DFT results

[r²SCAN+rVV10] a bilayer of α-In2Se3 (fourfold side up) on α-In2Se3 (fourfold side down) in AbBcA AcBbA stacking, at +1% biaxial strain, sites lettered from the bottom, anions in capitals (remark: not checked against measurements): stacking energy with respect to AbBcA BaCcB = 105.58 meV per unit cell, vertical separation between the closest atomic planes of neighboring layers = 3.899 Å